Calculated properties

compound; space group; case; method; remark; result; measured
Y2InGaO6; P-6m2; +1% biaxial strain in the (10-10) plane; SevenNet-0 (machine-learned potential); -; volume 13.9 Å³/atom; -
HfZrO4; P-4m2, no. 115; -; MACE-MPA-0 (machine-learned potential); -; lowest optical phonon at the zone centre (negative if imaginary) 38.72 cm⁻¹; -
anatase HfO2; -; -; DFT-LDA; -; calculated smallest direct gap 4.606 eV; HfO2 (phase not stated): smallest direct gap 5.9 eV
GaAl4P5; R3m; -; GFN1-xTB (tight binding); -; volume 21.6 Å³/atom; -
TiZr2SiO8; Cmm2, no. 35; -; PBE+U; -; lowest optical phonon at the zone centre (negative if imaginary) -65.35 cm⁻¹; -
LuDy2Fe4Ge4; Immm, no. 71; -; DFT (PBE); -; "lattice constant a 4.156 Å; lattice constant b 6.721 Å; lattice constant c 13.43 Å"; -
IrCoCu4Al6; P2/m; -; DFT (PBEsol); -; volume 13.5 Å³/atom; -
YInH6O6; P-6, no. 174; -; MACE-MPA-0 (machine-learned potential); -; volume 9.2 Å³/atom; -
MgZnO2; R3m, no. 160; (0001) in-plane biaxial strain of +1%; DFT (PBE); without LO-TO splitting; top optical phonon 521 cm-1; -
Ba2LaNbO6; C2/m, no. 12; ε_biax = -2.4% in the (010) plane, all other strains zero; DFT (PBEsol); -; mean electron mass 0.76 m_e; -
Mg3Au; P6_3/mmc, no. 194; (0001) in-plane biaxial strain of -0.8%; EAM (force field); -; "energy relative to the unstrained cell 1.124 meV/atom; mean in-plane stress, positive in tension -1.013 GPa"; -
ZrNbTi2Si4; Pmm2, no. 25; at a pressure of 5 GPa; DFT (PBEsol); -; volume 14.8 Å³/atom; -